Computed values

According to DFT-HSE06, the orthorhombic ZnSn2O5(110) surface [Cmcm] (outermost layer 2 O, subsurface O, from the bulk band edges) has an ionisation energy of 7.46 eV. According to r2SCAN+U+rVV10, hexagonal nickel(IV) oxide [P63mc] has a cell volume per atom of 9.6 Å^3/atom. According to r2SCAN+rVV10 with HSE06 band edges, C incorporated on the Sb sublattice in tetragonal In2AlSb3 [I-4m2] (Wyckoff 4f, x = 0, y = 0.5, z = 0.58) has a (0/1−) thermodynamic transition level above the valence band edge of 0.02 eV and a (0/1−) thermodynamic transition level below the conduction band edge of 0.91 eV. According to r2SCAN+rVV10, RbSbS2 [P-1] has a ΔE_f of -0.87 eV atom⁻¹.